Calculated properties

Q: What does GGA-PBEsol give for the (100) surface plane of tetragonal Cr3GeN in P-421m (slab thickness = 10.6 Å) (remark: doubtful: the average over energy may be far from the value at the Fermi level itself, and can even change the other way)?
A: The density of states within about 0.2 eV of the Fermi energy is 0.996 states/eV per atom.

Task: estimate the DFT-LDA result for the (001) surface plane of cubic chromium monosilicide in P213 (slab thickness = 4.5 Å) (remark: doubtful).
Answer: density of states within about 0.2 eV of the Fermi energy 0.581 states/eV per atom

Task: estimate the GGA-PBEsol result for the (11-20) surface plane of hexagonal Cu2GaBi in P-6m2 (slab thickness = 4.1 Å) (remark: doubtful).
Answer: density of states within about 0.2 eV of the Fermi energy 0.098 states/eV per atom

Task: estimate the PBE+D3 result for Au in Fm-3m.
Answer: density of states within about 0.2 eV of the Fermi energy 0.287 states/eV per atom and mean Fermi velocity ⟨vF⟩ 13.30 10⁵ m/s

Task: estimate the DFT-LDA result for trigonal barium silicide in P-3m1.
Answer: density of states within about 0.2 eV of the Fermi energy 0.327 states/eV per atom

Q: What does DFT-LDA give for the (100) surface plane of tetragonal CuH2 in P42/mnm (slab thickness = 8.3 Å)?
A: The density of states within about 0.2 eV of the Fermi energy is 0.119 states/eV per atom.

Task: estimate the DFT-LDA result for monoclinic Ti2BC in P21/m.
Answer: density of states within about 0.2 eV of the Fermi energy 0.418 states/eV per atom

Q: What does GGA-PBE give for the (11-20) surface plane of rhombohedral silver antimony ditelluride (slab thickness = 6.5 Å)?
A: The density of states within about 0.2 eV of the Fermi energy is 0.450 states/eV per atom.

Q: What does GGA-PBE give for rock-salt hafnium(III) nitride?
A: The density of states within about 0.2 eV of the Fermi energy is 0.301 states/eV per atom and the mean Fermi velocity ⟨vF⟩ is 10.93 10⁵ m/s.

Q: What does r²SCAN+SOC give for monoclinic Ag2CuSn in P21/m?
A: The density of states within about 0.2 eV of the Fermi energy is 0.238 states/eV per atom.

Q: What does revPBE give for orthorhombic ordered NiGe0.5Si0.5 in Pmn21?
A: The density of states within about 0.2 eV of the Fermi energy is 0.311 states/eV per atom.

Task: estimate the r²SCAN result for rock-salt NbC in Fm-3m.
Answer: density of states within about 0.2 eV of the Fermi energy 0.354 states/eV per atom and mean Fermi velocity ⟨vF⟩ 8.443 10⁵ m/s

Task: estimate the GGA-PBE result for a (110) film of hafnium(IV) carbide (~10 Å thick, outermost Hf replaced by Zr).
Answer: density of states within about 0.2 eV of the Fermi energy 0.327 states/eV per atom

Q: What does r²SCAN give for the (10-10) surface of Al2Cu in P-3m1 (12.3 Å film) (remark: doubtful)?
A: The density of states within about 0.2 eV of the Fermi energy is 0.316 states/eV per atom.

Q: What does GGA-PBE give for the (100) surface of HfTiCSi in Pmn21 (9.1 Å film)?
A: The density of states within about 0.2 eV of the Fermi energy is 0.674 states/eV per atom.

Q: What does r²SCAN give for the (010) surface plane of monoclinic Ir3Rh in C2/m (slab thickness = 6.8 Å)?
A: The density of states within about 0.2 eV of the Fermi energy is 1.487 states/eV per atom.

Task: estimate the r²SCAN result for the (010) surface plane of monoclinic Fe3CoNi2 in C2/m (slab thickness = 5.4 Å).
Answer: density of states within about 0.2 eV of the Fermi energy 0.840 states/eV per atom, near-EF spin polarization -68.38 % and largest on-site spin moment 3.174 μ_B

Task: estimate the GGA-PBEsol result for hexagonal ScIn3C3 in P-6m2.
Answer: density of states within about 0.2 eV of the Fermi energy 0.652 states/eV per atom, isotropic shear modulus μ (Hill approximation) 23.21 GPa, Hill Young's modulus EH 64.32 GPa, elastic tensor component C11 160.4 GPa, elastic tensor component C12 111.6 GPa and elastic tensor component C13 52.86 GPa

Q: What does GGA-PBEsol give for orthorhombic PtNiGe2 in Pmc21?
A: The density of states within about 0.2 eV of the Fermi energy is 0.303 states/eV per atom.

Q: What does PBE+D3 give for a sheet of rhombohedral indium sesquitelluride in R-3m (number of layers: 2)?
A: The density of states within about 0.2 eV of the Fermi energy is 0.340 states/eV per atom.

Task: estimate the PBE+D3(BJ) result for a sheet of monoclinic NdLaBr4 in C2/m (1-layer-thick film) (remark: doubtful).
Answer: density of states within about 0.2 eV of the Fermi energy 0.596 states/eV per atom and near-EF spin polarization 73.63 %

Task: estimate the GGA-PBE result for a sheet of PtNiS2 in R3m (2 layers).
Answer: density of states within about 0.2 eV of the Fermi energy 0.590 states/eV per atom

Task: estimate the DFT-LDA result for B2 VMn.
Answer: density of states within about 0.2 eV of the Fermi energy 0.356 states/eV per atom and mean Fermi velocity ⟨vF⟩ 5.334 10⁵ m/s

Task: estimate the AM05 result for corundum-type divanadium trioxide in R-3c (remark: doubtful).
Answer: density of states within about 0.2 eV of the Fermi energy 0.343 states/eV per atom and near-EF spin polarization 29.44 %